Simulation summary

Calculations on the $\mathrm{He_{i}}$ defect in Ni$_{3}$Si (Pm$\bar{3}$m) (most stable site, He next to 3 Ni and 1 Si, He taken from He gas) with DFT (r2SCAN) (remark: not checked against measurements) yield a heat of solution without zero-point correction of 5.13 eV and a ZPE-corrected solution energy of 5.24 eV.
Calculations on the $\mathrm{Cd_{B}}$ defect in ZrB$_{2}$ (P6/mmm) with RPBE on r2SCAN geometries (remark: not checked against measurements; may not be converged with the cell's size) yield a Cd impurity formation energy, referenced to bulk Cd and bulk B of 6.42 eV.
With DFT (r2SCAN), we obtain for Ta on Ti's site in Ti2AlN (P63/mmc) (remark: not checked against measurements) a Ta impurity formation energy, referenced to bulk Ta and bulk Ti of 0.94 eV.
Calculations on Ga on Sc's site in ScAl (Pm-3m) with RPBE on r2SCAN geometries (remark: not checked against measurements) yield a Ga impurity formation energy, referenced to bulk Ga and bulk Sc of 0.98 eV.
With PBEsol on r2SCAN geometries, we obtain for an excess Be atom in non-crystalline Ta$_{39}$Al$_{14}$N$_{47}$ (relaxed from the largest voids, mean over sites) (remark: not checked against measurements; a learned potential made the glass) a solution energy with bulk beryllium as the reference state of 0.24 eV.
With RPBE on r2SCAN geometries, we obtain for an extra Zr atom in amorphous W36Si14N50 (relaxed from the largest voids, mean over sites) (remark: not checked against measurements; a learned potential made the glass) a solution energy with bulk zirconium as the reference state of -1.87 eV.
Calculations on one O atom captured by the Zr monovacancy in ZrC (Fm$\bar{3}$m) (O next to 5 Zr, host C displaced off the lattice sites, including the vacancy's formation, O taken from O2 gas, removed Zr referred to the pure element) with RPBE on rescaled r2SCAN geometries (remark: not checked against measurements) yield a heat of solution without zero-point correction of 2.26 eV and an E$_{sol}$ incl. r2SCAN ZPE of 2.29 eV.
Calculations on the $\mathrm{Bi_{C}}$ defect in NbC (Fm$\bar{3}$m) (rich limits set by the pure elements or spontaneous vacancies, ignoring other compounds) with DFT (r2SCAN) (remark: not checked against measurements) yield a heat of solution of bulk bismuth at the Nb-rich limit of 8.95 eV and a heat of solution of bulk bismuth at the C-rich limit of 9.01 eV.
Calculations on the $\mathrm{Re_{Ni}}$ defect in Ni$_{2}$Al$_{3}$ (P$\bar{3}$m1) with optB86b-vdW on r2SCAN geometries (remark: not checked against measurements) yield a Re impurity formation energy, referenced to bulk Re and bulk Ni of 2.31 eV.
With r2SCAN+rVV10 on r2SCAN geometries, we obtain for an excess Ir atom in non-crystalline GeSe$_{2}$ (charge +2, Fermi level at mid-gap, mean over cells' lowest sites) (remark: not checked against measurements; a learned potential made the glass; the guest binds to a flaw of the glass in some cells) a solution energy with bulk iridium as the reference state of 0.75 eV and a dissolution energy with respect to a free Ir atom of -6.83 eV.
With DFT (r2SCAN), we obtain for one F atom captured by the C monovacancy in HfC (Fm$\bar{3}$m) (F next to 6 Hf, including the vacancy's formation, F taken from F2 gas, removed C referred to the pure element) (remark: not checked against measurements) a heat of solution without zero-point correction of -3.37 eV and a ZPE-corrected solution energy of -3.36 eV.
Calculations on Cl trapped at a vacancy of Si in TaSi2 (P6222) (Cl next to 5 Ta and 7 Si, including the vacancy's formation, Cl taken from HCl with release of H2, removed Si referred to the pure element) with DFT (r2SCAN) (remark: not checked against measurements) yield a heat of solution without zero-point correction of 3.85 eV and a ZPE-corrected solution energy of 3.84 eV.
With RPBE on r2SCAN geometries, we obtain for the $\mathrm{Sb_{Al}}$ defect in RhAl (Pm$\bar{3}$m) (remark: not checked against measurements) a Sb impurity formation energy, referenced to bulk Sb and bulk Al of 3.16 eV.
With RPBE on rescaled r2SCAN geometries, we obtain for the $\mathrm{F_{i}}$ defect in PtAl$_{2}$ (Fm$\bar{3}$m) (most stable site, F next to 2 Al, host Pt displaced off the lattice sites, F taken from F2 gas) (remark: not checked against measurements; the lowest interstitial has a host atom off its site, which may take a high barrier to reach; in the undisturbed crystal it would dissolve less, bind to vacancies more strongly and perhaps move faster) a heat of solution without zero-point correction of -1.84 eV and an E$_{sol}$ incl. r2SCAN ZPE of -1.82 eV.
Calculations on an excess Ni atom in non-crystalline AlN (charge +2, Fermi level at mid-gap, mean over cells' lowest sites) with DFT (r2SCAN) (remark: not checked against measurements; a learned potential made the glass) yield a solution energy with bulk nickel as the reference state of 2.37 eV and a dissolution energy with respect to a free Ni atom of -2.22 eV.
With DFT (r2SCAN), we obtain for one F atom captured by the Ta monovacancy in Ta$_{2}$AlC (P6$_{3}$/mmc) (F next to 3 Al and 1 Ta, including the vacancy's formation, F taken from F2 gas, removed Ta referred to the pure element) (remark: not checked against measurements) a heat of solution without zero-point correction of 0.01 eV and a ZPE-corrected solution energy of 0.03 eV.